| formula | system | functional | remark | C_Q (e²qQ/h) of ⁶⁷Zn [MHz] | quadrupole asymmetry parameter η |
|---|---|---|---|---|---|
| am-InGaZnO$_{4}$ | Zn atom (with a share of the trapped electrons; neighbours O at 2.02, 2.04 and 2.08 Å; nearest metal In at 2.63 Å; 2.39 Å from the defect) at interstitial H (charge -1; as a hydroxyl; nearest metals Ga at 2.2 Å, Zn at 2.4 Å, Ga at 2.4 Å, In at 2.9 Å and Ga at 3.0 Å) | HSE06 on r2SCAN geometries | such values missed their lab check; a learned potential made the glass; metals trap two of the electrons, and in HSE06 such forms are almost never as stable as charge +1; includes a lasting rearrangement of the glass | 47.7 | 0.10 |